When C24H28B2CaN16O2 [P-1, no. 2] is calculated with r2SCAN+rVV10, the N 2p orbital occupancy per atom is 3.6, the nitrogen 2p band centre (filled states only, valence band top at zero) is -4.50 eV, the H 1s orbital occupancy per atom is 0.7 and the hydrogen 1s band centre (filled states only, valence band top at zero) is -6.51 eV.
When Al1 Ga1 La1 [Pnma, no. 62] is calculated with r2SCAN, the La 5d orbital occupancy per atom is 2.2, the centre of gravity of the occupied La 5d states with respect to the Fermi energy is -1.97 eV, the La 4f orbital occupancy per atom is 0.1, the centre of gravity of the occupied La 4f states with respect to the Fermi energy is -1.49 eV, the Ga 4s orbital occupancy per atom is 1.1 and the centre of gravity of the occupied Ga 4s states with respect to the Fermi energy is -6.45 eV.
When La1 N3 Ta1 [P21/c, no. 14] is calculated with r2SCAN, the La 5d orbital occupancy per atom is 1.4, the lanthanum 5d band centre (filled states only, valence band top at zero) is -3.45 eV, the La 4f orbital occupancy per atom is 0.2, the lanthanum 4f band centre (filled states only, valence band top at zero) is -2.28 eV, the Ta 5d orbital occupancy per atom is 2.7 and the tantalum 5d band centre (filled states only, valence band top at zero) is -4.18 eV.
We ran r2SCAN on La6Ru2In [C2/m] and found that its In 5s orbital occupancy per atom is 1.3, its centre of gravity of the occupied In 5s states with respect to the Fermi energy is -5.25 eV, its In 5p orbital occupancy per atom is 2.2 and its centre of gravity of the occupied In 5p states with respect to the Fermi energy is -1.16 eV.
When DyRhGe [Pnma] is calculated with r2SCAN, the Ge 4p orbital occupancy per atom is 2.9 and the centre of gravity of the occupied Ge 4p states with respect to the Fermi energy is -3.17 eV.
When As8 Te3 [R-3m, no. 166] is calculated with r2SCAN+rVV10, the Te 5p orbital occupancy per atom is 4.0 and the centre of gravity of the occupied Te 5p states with respect to the Fermi energy is -3.49 eV.
When Bi2 O6 Zn1 [P-31m, no. 162] is calculated with r2SCAN, the O 2p orbital occupancy per atom is 5.0 and the oxygen 2p band centre (filled states only, valence band top at zero) is -2.10 eV.
We ran r2SCAN on Cd2 Y1 [P6/mmm, no. 191] and found that its Y 4d orbital occupancy per atom is 2.5, its centre of gravity of the occupied Y 4d states with respect to the Fermi energy is -1.65 eV, its Cd 4d orbital occupancy per atom is 9.9 and its centre of gravity of the occupied Cd 4d states with respect to the Fermi energy is -9.02 eV.
When Ga3 Ni4 Zr1 [R-3m, no. 166] is calculated with r2SCAN, the Ga 4p orbital occupancy per atom is 2.5 and the centre of gravity of the occupied Ga 4p states with respect to the Fermi energy is -4.02 eV.
We ran r2SCAN+rVV10 on C20H32CoN6O12 [P-1, no. 2] and found that its N 2p orbital occupancy per atom is 2.6, its nitrogen 2p band centre (filled states only, valence band top at zero) is -6.56 eV, its H 1s orbital occupancy per atom is 0.6, its hydrogen 1s band centre (filled states only, valence band top at zero) is -6.82 eV, its Co 3d orbital occupancy per atom is 7.2 and its cobalt 3d band centre (filled states only, valence band top at zero) is -1.79 eV.
When K3AcSb2O6 [P-3m1] is calculated with r2SCAN, the K 3p orbital occupancy per atom is 6.0, the potassium 3p band centre (filled states only, valence band top at zero) is -12.69 eV, the Ac 6d orbital occupancy per atom is 1.2, the actinium 6d band centre (filled states only, valence band top at zero) is -2.30 eV, the Ac 5f orbital occupancy per atom is 0.5 and the actinium 5f band centre (filled states only, valence band top at zero) is -1.69 eV.
We ran r2SCAN+rVV10 on Ba2 La3 S6 [C2/m, no. 12] and found that its Ba 5p orbital occupancy per atom is 6.0, its centre of gravity of the occupied Ba 5p states with respect to the Fermi energy is -14.37 eV, its La 5d orbital occupancy per atom is 1.8, its La 4f orbital occupancy per atom is 0.2, its centre of gravity of the occupied La 4f states with respect to the Fermi energy is -3.48 eV and its S 3p orbital occupancy per atom is 4.9.
We ran r2SCAN on Li4BeN2 [R-3m] and found that its N 2p orbital occupancy per atom is 4.7 and its nitrogen 2p band centre (filled states only, valence band top at zero) is -1.76 eV.
When In1 Sr2 Zn3 [Fmmm, no. 69] is calculated with r2SCAN, the Zn 3d orbital occupancy per atom is 10, the centre of gravity of the occupied Zn 3d states with respect to the Fermi energy is -7.29 eV, the In 5s orbital occupancy per atom is 1.7, the centre of gravity of the occupied In 5s states with respect to the Fermi energy is -5.36 eV, the In 5p orbital occupancy per atom is 3.5 and the centre of gravity of the occupied In 5p states with respect to the Fermi energy is -1.51 eV.
When Pd1 Sn2 Zr6 [P-62m, no. 189] is calculated with r2SCAN, the Sn 5p orbital occupancy per atom is 3.0 and the centre of gravity of the occupied Sn 5p states with respect to the Fermi energy is -2.63 eV.
We ran r2SCAN on In1 Pd2 Zn2 [P4/mbm, no. 127] and found that its In 5p orbital occupancy per atom is 2.4 and its centre of gravity of the occupied In 5p states with respect to the Fermi energy is -3.63 eV.
When Al8 Eu3 La1 [R3m, no. 160] is calculated with r2SCAN, the La 5d orbital occupancy per atom is 2.4, the centre of gravity of the occupied La 5d states with respect to the Fermi energy is -2.01 eV, the La 4f orbital occupancy per atom is 0.2, the centre of gravity of the occupied La 4f states with respect to the Fermi energy is -1.18 eV, the Eu 5d orbital occupancy per atom is 1.9 and the centre of gravity of the occupied Eu 5d states with respect to the Fermi energy is -2.33 eV.
When C1 La6 N2 O3 [C2/m, no. 12] is calculated with r2SCAN, the O 2p orbital occupancy per atom is 4.8, the centre of gravity of the occupied O 2p states with respect to the Fermi energy is -4.68 eV, the N 2p orbital occupancy per atom is 4.0 and the centre of gravity of the occupied N 2p states with respect to the Fermi energy is -2.71 eV.
When C1 Ga6 Hf10 [P-31m, no. 162] is calculated with r2SCAN, the C 2p orbital occupancy per atom is 3.3 and the centre of gravity of the occupied C 2p states with respect to the Fermi energy is -3.41 eV.
When Cu1 H2 O12 Se4 Sr2 [P-1, no. 2] is calculated with r2SCAN+U, the Cu 3d orbital occupancy per atom is 9.2, the copper 3d band centre (filled states only, valence band top at zero) is -3.23 eV, the H 1s orbital occupancy per atom is 0.3, the hydrogen 1s band centre (filled states only, valence band top at zero) is -6.61 eV, the Se 4p orbital occupancy per atom is 2.1 and the selenium 4p band centre (filled states only, valence band top at zero) is -4.67 eV.
We ran r2SCAN on Al1 La1 Pt2 Sc1 [I-4m2, no. 119] and found that its La 5d orbital occupancy per atom is 2.0, its centre of gravity of the occupied La 5d states with respect to the Fermi energy is -2.64 eV, its La 4f orbital occupancy per atom is 0.2, its centre of gravity of the occupied La 4f states with respect to the Fermi energy is -2.18 eV, its Sc 3d orbital occupancy per atom is 1.8 and its centre of gravity of the occupied Sc 3d states with respect to the Fermi energy is -2.69 eV.
We ran r2SCAN+U+rVV10 on Cu3 F2 O6 Se2 [C2/m, no. 12] and found that its F 2p orbital occupancy per atom is 5.7 and its fluorine 2p band centre (filled states only, valence band top at zero) is -2.42 eV.
We ran r2SCAN+rVV10 on Cl1 Pa2 Se4 [Ima2, no. 46] and found that its Pa 6d orbital occupancy per atom is 2.6, its Pa 5f orbital occupancy per atom is 1.7, its centre of gravity of the occupied Pa 5f states with respect to the Fermi energy is -1.98 eV, its Se 4p orbital occupancy per atom is 4.2, its centre of gravity of the occupied Se 4p states with respect to the Fermi energy is -3.13 eV and its Cl 3p orbital occupancy per atom is 5.2.
When lead zinc vanadate hydroxide [Pnma, no. 62] is calculated with r2SCAN, the Pb 6s orbital occupancy per atom is 1.9, the lead 6s band centre (filled states only, valence band top at zero) is -5.15 eV, the Pb 6p orbital occupancy per atom is 0.8, the lead 6p band centre (filled states only, valence band top at zero) is -3.35 eV, the Zn 3d orbital occupancy per atom is 9.9 and the zinc 3d band centre (filled states only, valence band top at zero) is -4.38 eV.
When Au2 Sn1 Zn1 [Pmmn, no. 59] is calculated with r2SCAN, the Au 5d orbital occupancy per atom is 9.7, the centre of gravity of the occupied Au 5d states with respect to the Fermi energy is -5.02 eV, the Zn 3d orbital occupancy per atom is 10, the centre of gravity of the occupied Zn 3d states with respect to the Fermi energy is -7.57 eV, the Sn 5s orbital occupancy per atom is 1.8 and the centre of gravity of the occupied Sn 5s states with respect to the Fermi energy is -7.11 eV.
We ran r2SCAN on Ti5Re24 [I-43m] and found that its Ti 3d orbital occupancy per atom is 2.8, its centre of gravity of the occupied Ti 3d states with respect to the Fermi energy is -2.24 eV, its Re 5d orbital occupancy per atom is 5.9 and its centre of gravity of the occupied Re 5d states with respect to the Fermi energy is -3.41 eV.
We ran r2SCAN+rVV10 on Au1 Se2 Y3 [Immm, no. 71] and found that its Y 4d orbital occupancy per atom is 2.1, its centre of gravity of the occupied Y 4d states with respect to the Fermi energy is -2.75 eV, its Au 5d orbital occupancy per atom is 9.5, its centre of gravity of the occupied Au 5d states with respect to the Fermi energy is -5.14 eV, its Se 4p orbital occupancy per atom is 4.6 and its centre of gravity of the occupied Se 4p states with respect to the Fermi energy is -4.42 eV.
We ran r2SCAN+rVV10 on Br2 Cl2 Hg1 K2 [Pbam, no. 55] and found that its Cl 3p orbital occupancy per atom is 5.7 and its chlorine 3p band centre (filled states only, valence band top at zero) is -1.73 eV.
We ran r2SCAN on Fe1 Nb14 W1 [P4/mmm, no. 123] and found that its Nb 4d orbital occupancy per atom is 4.3, its centre of gravity of the occupied Nb 4d states with respect to the Fermi energy is -1.75 eV, its W 5d orbital occupancy per atom is 4.9, its centre of gravity of the occupied W 5d states with respect to the Fermi energy is -1.98 eV, its Fe 3d orbital occupancy per atom is 6.7 and its centre of gravity of the occupied Fe 3d states with respect to the Fermi energy is -2.18 eV.
When In2 Pd1 Pt1 [P4/mmm, no. 123] is calculated with r2SCAN, the In 5p orbital occupancy per atom is 2.1 and the centre of gravity of the occupied In 5p states with respect to the Fermi energy is -4.30 eV.
When Nb1 Ni15 Sb4 [P4/mmm, no. 123] is calculated with r2SCAN, the Nb 4d orbital occupancy per atom is 4.3, the centre of gravity of the occupied Nb 4d states with respect to the Fermi energy is -3.76 eV, the Ni 3d orbital occupancy per atom is 8.9, the centre of gravity of the occupied Ni 3d states with respect to the Fermi energy is -2.16 eV, the Sb 5s orbital occupancy per atom is 1.6 and the centre of gravity of the occupied Sb 5s states with respect to the Fermi energy is -11.11 eV.
We ran r2SCAN+rVV10 on K2 Pa2 Te6 U1 [C2/m, no. 12] and found that its U 5f orbital occupancy per atom is 3.1, its centre of gravity of the occupied U 5f states with respect to the Fermi energy is -0.88 eV, its Te 5s orbital occupancy per atom is 1.7, its centre of gravity of the occupied Te 5s states with respect to the Fermi energy is -11.40 eV, its Te 5p orbital occupancy per atom is 4.5 and its centre of gravity of the occupied Te 5p states with respect to the Fermi energy is -3.02 eV.